PBE0@PBE gives Al2S3 (Cc) (-4.5% biaxial strain in the (001) plane) a calculated band gap of 4.4 eV. Experiment gives unstrained Al2S3 (α, P61) a band gap of 4.1 eV (300 K).

optB88-vdW predicts that BaLaCuBO5 (P4bm) (+3% shear strain between [001] and [100]) has a calculated band gap of 0.0 eV.

GW (G0W0 from PBE) predicts that SiGe (#156) ((0001)-plane biaxial strain: +1.6%, cell clamped out of plane) has a calculated band gap of 0.7 eV. In experiments on Si0.5Ge0.5 (alloy, amorphous), the optical gap is 1.45 eV (film, hydrogenated a-Si,Ge:H, about 50 at.% Ge, glow discharge, Tauc plot).

HSEsol gives HfZrAlN₃ (#156) (lattice parameters set to HfZrCrN₃ values) a calculated band gap of 0.0 eV.